First-principles data

Formula & Space group & Case & Functional & Remark & Result \\
\hline
Ti$_{10}$Ge$_3$Si$_3$ & Amm2 & neutral missing titanium atom ($\mathrm{v_{Ti}}$) (next to 2 Ge, 3 Si and 10 Ti), 32-atom cell, from the pure elements & vdW-DF-cx & doubtful: it includes the strain energy of another functional's geometry & formation energy 3.6 eV \\
PbGe$_2$Br$_6$ & R-3m & neutral missing germanium atom ($\mathrm{v_{Ge}}$), 36-atom cell & rVV10 & doubtful: the moment doesn't fit the electron count, so bands are partly filled on this k-mesh & calculated widest gap near the Fermi level 1.696 eV; calculated gap between filled and empty levels 0.000 eV \\
YSc$_5$Ni$_2$Zn$_4$ & C2/m & - & r²SCAN & - & mean distance from Sc to its 14 nearest neighbours 3.054 Å; mean distance from Y to its 14 nearest neighbours 3.075 Å \\
Hg$_2$Zn$_2$SeTe$_3$ & P3m1 & - & HSE & - & calculated band gap 0.3 eV \\